Calculated properties

## BaCu2GaS4(100) in #121, 9.5-Å-thick slab
r2SCAN results
remark: doubtful: the cell's symmetry or starting geometry may have kept it from a lower structure
surface energy: 0.38 J/m2

## Cu2SiSSe2(100) in #36, 11.4-Å-thick slab
r2SCAN results
surface energy: 0.17 J/m2

## La2BiTe(11-20) in #166, 9.2-Å-thick slab
MACE-MPA-0 (machine-learned potential) results
surface energy: 0.70 J/m2

## Ti2CAs(11-20) in #166, 9.5-Å-thick slab
r2SCAN results
surface energy: 1.91 J/m2

## Ag4Cu(001) in #63, 4.0-Å-thick slab
SOGGA results
remark: doubtful: it includes the strain energy of another functional's geometry
surface energy: 1.28 J/m2

## TiRhCu(110) in #107, 6.7-Å-thick slab
HSE03 results
remark: doubtful: it includes the strain energy of another functional's geometry
surface energy: 1.93 J/m2

## Zr2Ti2C3(001) in #12, 15.8-Å-thick slab
MS-B86bl results
remark: doubtful: it includes the strain energy of another functional's geometry
surface energy: 2.05 J/m2

## CaAu2Si2 in I4/mmm, (100) surface, 8.6 Å film
HSE12+SOC results
remark: doubtful: it includes the strain energy of another functional's geometry
surface energy: 1.00 J/m2